Calculated properties

| formula | space group | case | method | remark | result |
|---|---|---|---|---|---|
| HfZrO4 | Pc | Ta–H complex (Ta(Hf)–H(i)), net spin 0 μB at charge -2 and 1 μB at charge -3 | HISS | the host also self-traps holes; such values missed their lab check | vertical emission energy for radiative hole capture at charge state -3 4.96 eV |
| amorphous In-Zn-O with In:Zn = 1:3 | - | Zn atom (bonded to 4 O; 2.12 Å from the defect) at an O vacancy (charge 0; the missing O was bonded to 4 Zn; nearest metals Zn at 1.6 Å, Zn at 1.8 Å, Zn at 1.9 Å, Zn at 2.1 Å and Zn at 3.5 Å) | HSE06 on r2SCAN geometries | such values missed their lab check; a learned potential made the glass | C_Q(⁶⁷Zn) 19.4 MHz |
| interstitial N2 molecule in amorphous In-Ga-Zn oxide (In:Ga:Zn = 10:1:1) | - | - | DD-PBE0 | a learned potential made the glass; not checked against measurements; a lower hop is often missed; one hop doesn't show how mobile it is | site-to-site standard deviation of the lowest activation energy for a single N2 hop (sites beside voids, charge 0) 0.68 eV |
| hydroxyl-terminated β-Ga2O3(010), 5.8 terminal OH and 5.8 bridging OH per nm² | - | reaction OH* + NH3 → NH2* + H2O (surface group's replacement), 1.37 nm² cell | r2SCAN+rVV10 | not checked against measurements; the barrier may be largely the molecule's release from another site | activation energy from the adsorbed state 1.12 eV; relative energy of the transition state (zero = separated reactants) -0.08 eV; backward barrier from the adsorbed products 0.22 eV; overall energy barrier including desorption (largest rise from any state to a later one) 1.51 eV |
| amorphous Ga-Zn-O with Ga:Zn = 2:1 | - | O atom (bonded to 3 Ga; 3.82 Å from the defect) at interstitial H (charge -1; as H on metal; nearest metals Ga at 1.6 Å, Zn at 1.8 Å, Ga at 3.0 Å, Ga at 3.1 Å and Ga at 3.2 Å) | r²SCAN | not checked against measurements; a learned potential made the glass; usually not the lowest form at this charge; includes a lasting rearrangement of the glass; without the cell's charged background, about 0.2 eV higher per unit of positive charge; with the core hole its sign may differ | O 1s binding energy shift in the initial-state approximation, relative to the O mean in the pristine film 0.03 eV; change in the atom's initial-state O 1s binding energy on introducing the defect -0.42 eV |
| one adsorbed Co atom on the bare (110) surface of NiAl | - | - | r2SCAN+rVV10 | - | distance to the closest Ni atom at the energetically most favorable site 2.31 Å; adatom z coordinate at its ground-state site, with the clean surface's topmost atom at z = 0 1.51 Å; Bader charge at the most stable site -0.34 e; unsigned Hirshfeld spin moment of the adatom in its ground-state adsorption site 2.01 Bohr magnetons |
| C_Si at the coincidence interface of tetragonal WSi2(110) with 3C-SiC(111) terminated by Si | - | one solute atom per 0.71 nm², matched at 4:9 surface cells, rotated by 0.2°, SiC strained by -1.7% and -2.5% | PBEsol | the same calculation in r2SCAN missed its lab check; an idealized interface, with no sites tried inside the SiC; a lower, rearranged form isn't counted; includes a transfer of charge that parted faces wouldn't have | Rice-Wang ΔW_sep per solute, solute retained on the cleaved SiC surface (< 0 embrittling) -0.77 eV |
| intermediate in the aqueous cleavage of the Si-O bond of Si(CH2CH2CF3)(OH)2-OSiH3 (a cluster model of a low-k film or a silane's monolayer) by H3PO4 | - | 3 further explicit waters, etchant at 1 mol/L, associative path; at this point: adduct | B3LYP-D4/C-PCM | - | distance between the central Si and the leaving O 2.055 Å |
| zincblende BP | - | La dopant on a B site (La(B)), neutral, La relaxed off the site | HSE06 (partly with r2SCAN force constants) + T-matrix | not checked against measurements; from a small supercell, whose images affect the defect strongly; rough, as an atom is too loosely held to be harmonic; the force constants are rough | lowest resonance frequency in phonon scattering from the phase shifts, including broad resonances 1.2 THz |
| aqueous conversion of [Mn(SO4)(H2O)5]⁺ (octahedral, quintet, ligand bound by 1 sulfuryl O) to [Mn(HSO4)(OH)(H2O)4]⁺ (octahedral, quintet, ligand bound by 1 sulfuryl O, protonated at sulfuryl O) | - | balanced by liquid water; ligand, in any protonation state: sulfate | LC-ωPBE-D3(BJ)/SMD//B3LYP-D4 with no outer waters | not checked against measurements | standard free energy change ΔG° at 25 °C 0.9 kJ mol⁻¹ |
| Rh(Me-amd)(CO)2* → Rh(CH3NC(CH3)NCH2)(CO)2* + H* on Rh(111) with 7.6 CO nm⁻² preadsorbed | - | 1.57 nm² cell, Me-amd: N,N'-dimethylacetamidinate | RPBE//rev-vdW-DF2 | the reactant is unbound in this method, so this means little; the top lies below the separated reactants or products | forward barrier Ea,fwd, referenced to the adsorbed reactant -0.22 eV |
| HCOOH* dissociating to CHOH* + O* on Ru(10-15) at 1.2 chd/nm² | - | 1.69 nm² cell, chd: 1,3-cyclohexadiene | r2SCAN+rVV10//rev-vdW-DF2 | the same calculation in rev-vdW-DF2 missed its lab check on clean surfaces' barriers | forward barrier Ea,fwd, referenced to the adsorbed reactant 0.72 eV; transition-state energy relative to the separately adsorbed products 1.61 eV |